{"formula": "Li₂PtCd", "sg": "#216", "xc": "PET-OMAD-S (machine-learned potential)", "softest optical mode frequency at q = 0 (negative if unstable) [cm^-1]": 130.6}
{"formula": "MnPt₂Co", "sg": "#156", "xc": "PBEsol", "remark": "not the ground state; doubtful", "density of states within about 0.2 eV of the Fermi energy [states/eV per atom]": 1.176, "spin polarisation in the vicinity of the Fermi level [%]": 11.18}
{"formula": "Cd₂Bi", "sg": "#191", "xc": "PBE", "remark": "doubtful", "density of states within about 0.2 eV of the Fermi energy [states/eV per atom]": 0.535, "mean magnitude of the group velocity on the Fermi surface [10⁵ m/s]": 8.569}
{"formula": "Zn₄Te₃S", "sg": "#215", "case": "(001) plane strained biaxially by -1.6%", "xc": "Stillinger-Weber (force field)", "strain energy per atom [meV atom⁻¹]": 4.231, "⟨σ∥⟩ (tension positive) [GPa]": -1.690}